First-principles data

Calculations on cubic FeH₆Si₇ in P4̄3m with r2SCAN yield a density of 2.60 g/cm³, an energy above competing phases of 162 meV/atom and a cohesive energy of 3.57 eV/atom.
With r2SCAN, we obtain for RbKCu2Te2 in P-3m1 a density of 4.71 g/cm³, an energy above competing phases of 7 meV/atom and a cohesive energy of 3.02 eV/atom.
With r²SCAN+rVV10, we obtain for xenotime-type AsO₄Sc a density of 4.45 g/cm³, an energy above competing phases of -113 meV/atom and a cohesive energy of 5.64 eV/atom.
Calculations on tetragonal ordered Mg₀.₅Cd₀.₅SnAs₂ in I4̄ with r2SCAN yield a density of 5.00 g/cm³, an energy above competing phases of 0 meV/atom and a cohesive energy of 2.91 eV/atom.
With r2SCAN, we obtain for monoclinic Mg₃N₇Zr₄ in C2/m a density of 5.54 g/cm³, an energy above competing phases of 11 meV/atom, a cohesive energy of 6.04 eV/atom and a states at Fermi level of 0.15 per eV per atom.
Calculations on KGa2Mo6N9 in P-6c2 with r2SCAN yield a density of 6.74 g/cm³, a cohesive energy of 5.14 eV/atom and a states at Fermi level of 0.11 per eV per atom.
With r2SCAN, we obtain for rhombohedral LiMoN₂ in R3m a density of 5.65 g/cm³, an energy above competing phases of 45 meV/atom, a cohesive energy of 4.82 eV/atom and a states at Fermi level of 0.59 per eV per atom.
With r2SCAN, we obtain for hexagonal MgNa₂Si in P6₃/mmc a density of 1.75 g/cm³, an energy above competing phases of 2 meV/atom and a cohesive energy of 2.23 eV/atom.
With r²SCAN+rVV10, we obtain for orthorhombic CoCrNbNiO₆ in Pna2₁ a density of 5.61 g/cm³, an energy above competing phases of 53 meV/atom and a cohesive energy of 5.87 eV/atom.
With r2SCAN, we obtain for monoclinic O₃₁Sr₃₂ in P2/m a density of 4.95 g/cm³, an energy above competing phases of 28 meV/atom, a cohesive energy of 5.21 eV/atom and a states at Fermi level of 0.05 per eV per atom.
With r2SCAN, we obtain for triclinic K₂N₂O₅ in P1̄ a density of 2.06 g/cm³, an energy above competing phases of 11 meV/atom and a cohesive energy of 3.85 eV/atom.
As measured, FeTe2 (Pnnm) has a density of 8.094 g/cm³ (frohbergite, X-ray) and a cohesive energy of 3.02 eV per atom (atomization enthalpy at 298 K, from formation enthalpy). With r2SCAN, we obtain for marcasite FeTe₂ a density of 8.13 g/cm³, an energy above competing phases of 22 meV/atom and a cohesive energy of 3.13 eV/atom.